{"compound": "monoclinic C4H8CuN2O4", "space_group": "P21/c", "method": "r2SCAN+rVV10", "calculated band gap [eV]": 1.65}